amorphous SiBCN with 8% H (modelled as Si28B24N54C8H10), reaction B-N + NH3 → B-NH2 + H-N of one molecule with one B-N bond, at one 1.58 Å bond picked as typical, with the attacked B bonded to 3 N, and the leaving N to 3 B and 1 Si at angles of 103°, 106° and 136° to the bond, with the molecule beside it, before it reacts by r2SCAN+rVV10 (remark: the glass is a bond-switching model; other bonds change too) -> distance between the attacked B and the leaving N 1.60 Å, distance between the attacked B and the N of the molecule 3.39 Å, separation of the migrating hydrogen from the molecule-derived nitrogen 1.02 Å, leaving N–transferred H separation 2.58 Å